Computed values

[HISS] oxygen interstitial (O_i) in amorphous In₂O₃, at a site where it sits at charge 0 as a peroxide ion, one O bonded to In at 2.21 and 2.42 Å, the other O to In at 2.25, 2.32 and 2.56 Å, E_F at the CBM, referenced to ½O₂ (remark: a learned potential made the glass; not checked against measurements, and a related check on crystals missed; one site in one model): charged-state formation energy (q = 0) = 0.74 eV, charged-state formation energy (q = -2) = -1.89 eV
[RPBE on r²SCAN geometries] cubic RuSi (ruthenium monosilicide) [Pm-3m], neutral vacant ruthenium site (VRu), chemical potentials bounded by the elemental phases or spontaneous vacancy formation, competing compounds not considered (remark: not checked against measurements): defect formation energy (Ru-rich) = 1.13 eV, defect formation energy (Si-rich) = 0.66 eV
[rev-vdW-DF2] Rh(cod)Cp adsorbed on Rh(211) precovered with 1.1 (Cp) per nm², 1.78 nm² cell, cod: 1,5-cyclooctadiene (remark: this method missed its lab check on clean surfaces): formation energy (against Rh(cod)Cp(g)) = -2.67 eV, coverage-induced change in adsorption energy from the clean surface (positive if weaker) = 0.50 eV
[r²SCAN+rVV10//rev-vdW-DF2] AlHF on the (111) surface of platinum (remark: the same calculation in rev-vdW-DF2 missed its lab check; some starts fell apart, so it may be short-lived): E_f relative to Al(s) and HF(g) = -2.88 eV